Computed values

GaAs (F-43m) with Ca on 6.25% of the Ga sites (1.4×10²¹ cm⁻³), periodic array of neutral dopants, at the undoped r2SCAN lattice, no spin-orbit coupling
functional: TASK on r2SCAN geometries
remark: not checked against measurements
hole–dopant scattering potential (rms matrix element × cell volume) for states 0.78 Å⁻¹ apart and 0.29 eV from the band edge: 82 eV Å³

the product complex of the gas-phase protolysis MoH2(EtCp)2 + N2H4 → MoH2(NH2NH)(EtCp) + EtCpH, singlet; EtCpH: 1-ethylcyclopentadiene
functional: ωB97X-D3(BJ)
S_rel (298 K, 1 bar, separated reactants as zero): -186.3 J/(mol K)
Hirshfeld partial charge summed over the first reactant's atoms: -0.04 e

gas-phase dissociative ionization e⁻ + AlMe2(StBu) → AlMe2⁺ + StBu + 2 e⁻
functional: CCSD(T)//ωB97X-D3(BJ)
remark: not checked against measurements
Eth (thermochemical, 0 K): 10.19 eV

amorphous In2O3, O atom (bonded to 4 In; 3.08 Å from the defect) at interstitial H (charge +1; as a hydroxyl; nearest metals In at 2.5 Å, In at 2.6 Å, In at 2.7 Å, In at 2.8 Å and In at 2.9 Å)
functional: r2SCAN meta-GGA
remark: such values missed their lab check; a learned potential made the glass
NQCC C_Q for ¹⁷O: 1.51 MHz
EFG asymmetry parameter η: 0.61

reactant complex of the gas-phase ligand exchange MoCp2Cl2 + AlCl3 → MoCpCl3 + AlCpCl2, S = 0
functional: ωB97X-D3(BJ)
remark: spin-contaminated
S_rel (298 K, 1 bar, separated reactants as zero): -188.8 J/(mol K)
d(Cl–Al) of the additional bond between the reactants: 2.25 Å
order of the additional chlorine-aluminum bond between the two reacting species from Mayer analysis: 0.73
Hirshfeld partial charge summed over the first reactant's atoms: 0.39 e

V_O near the m-HfO2(001)/a-SiO2 interface, 6.0 Å into the amorphous SiO2 from interface 1, total charge 0, reaction: Si-Si + HF → Si-F + H-Si
functional: HSE06 + transition-state theory with a kT/h prefactor
remark: one path at one site in one model; not checked against measurements
lg(kf/s⁻¹), ZPE-corrected, at 125 °C: -9.5
lg(kf/s⁻¹), ZPE-corrected, at 400 °C: -0.1
log10 k_−1 (k_−1 in s⁻¹, reverse step, ZPE-corrected) at 125 °C: -21.9
log10 k_−1 (k_−1 in s⁻¹, reverse step, ZPE-corrected) at 400 °C: -7.4

clean rutile TiO2(110), surface O atom (bonded to H and 2 Ti; level with the adsorbate-free surface's top heavy atom) beside the adsorbed product of the step H2 → H* + H* (H2 dissociates at a bond to H), adsorbate coverage of 0.87 per nm²
functional: r2SCAN+rVV10
remark: the product may have lower forms
O–H bond length: 0.97 Å
O–Ti bond length: 2.01 Å

diamond cubic Si, (Ge_Si + Au_Si) complex, charge state +1, S = 1, approximately Cs symmetry
functional: r2SCAN on HSE06 geometries
remark: the ground state is unsure
N↑ − N↓ summed over all Au atoms: 0.32 electrons
N↑ − N↓ summed over all Ge atoms: 0.03 electrons
N↑ − N↓ summed over all Si atoms: 1.64 electrons

Mo(110)/w-Al0.67Sc0.33N(0001)/Mo(110) capacitor in short circuit, 8 cation planes thick, ordered alloy with zigzag chains of the rarer cation, bcc Mo strained to fit the film, abrupt single-domain model, polarized from bottom to top, with one N vacancy in the layer of cation plane 7 from the bottom, one per 83 Å², neutral cell, planes counted from the interface that the polarization points away from
functional: r2SCAN+rVV10
remark: not checked against measurements
local density of states at the Fermi energy in cation plane 7: 0.014 per eV per cation
local density of states at the Fermi energy in cation plane 8: 0.063 per eV per cation

S on the Si site near the interface of Si3N4 on Si(001), 3.3 angstroms inside the silicon from interface 1
functional: HISS
remark: one site in one model; the same calculation in HSE06 missed its lab check
thermodynamic charge-state transition energy (+2/+1) from the top of the silicon valence band: 1.15 eV
thermodynamic charge-state transition energy (+1/0) from the top of the silicon valence band: 1.33 eV

(0001) surface of α-Al2O3, hydroxylated with 15.3 bridging OH per nm², reaction O-H* + SiF4 → O-SiF3* + HF (first ligand exchange), 1.37 nm² supercell
functional: RPBE//r2SCAN+rVV10
remark: r2SCAN+rVV10 missed its lab check on barriers; a lower path may exist
activation barrier, largest rise from a minimum to a saddle: 0.39 eV
ΔE‡ relative to separated reactants: 0.72 eV
reverse-direction barrier height, max rise from a minimum to a saddle: 0.54 eV
effective activation barrier E_eff (maximum height of any state above any preceding state, desorption included): 0.72 eV

Be-doped polar orthorhombic HfO2 (Pca2₁) with Be on 3.12% of cation sites and charge-compensating vacancies on 1.56% of O sites, epitaxially strained to the (001) plane of the polar phase at -2% biaxial strain, in its own lowest-energy orientation, single Hf31BeO63 SQS
functional: DFT-LDA
remark: not checked against measurements
energy relative to the polar o-phase (Pca2_1) film: -20.2 meV per formula unit

adsorbed SiH3SiHSiH3 on NiSi(111) (mixed Ni/Si termination, CH2CHCH2 precoverage 1.7 nm⁻²), surface cell area 1.16 nm²
functional: rev-vdW-DF2
shortest Si(adsorbate)–Si(surface) bond length: 2.37 Å
maximum Si–H bond distance in the adsorbate: 1.51 Å
maximum Si-Si bond length within the adsorbate: 2.36 Å

clean Pt(111) surface, C atom (in C2H5; bonded to 3 H and C; one of 2 alike) of reacted GaEt3 (split into C2H5Ga (on Pt) and 2 × C2H5 (on Pt)), adsorbate coverage of 0.94 per nm²
functional: PBEsol ΔSCF on r2SCAN+rVV10 geometries
remark: not checked against measurements; other products may be lower
C 1s CLS (reference: C bonded to 3 H and C in gas-phase Et3Ga, work function φ of the adsorbate-free surface added): -0.85 eV

Hf [No. 194], Mo dissolved
functional: PBEsol on r2SCAN geometries
remark: the same calculation in r2SCAN missed its lab check on differences between solutes
equilibrium vacancy-mechanism diffusion activation energy Q, measured from its lowest-energy site: 2.86 eV

gas-phase reaction Ga(allyl) → Ga + allyl
functional: a collision-limit estimate on CCSD(T)//PBE0-D3(BJ)
remark: not checked against measurements; the program warned about an electronic state
log10 of the upper limit to the high-pressure-limit rate constant (s⁻¹) at 400 °C: -1.0